B-Nb2O5 (C2/c), Ni on Nb's site | r²SCAN (remark: this charge state isn't settled) | net atomic charge of Ni from Bader analysis, defect charge state +5: 1.60 e | net atomic charge of Ni from Bader analysis, defect charge state +4: 1.57 e | net atomic charge of Ni from Bader analysis, defect charge state +3: 1.59 e | net atomic charge of Ni from Bader analysis, defect charge state +2: 1.58 e | net atomic charge of Ni from Bader analysis, defect charge state +1: 1.57 e | net atomic charge of Ni from Bader analysis, defect charge state 0: 1.65 e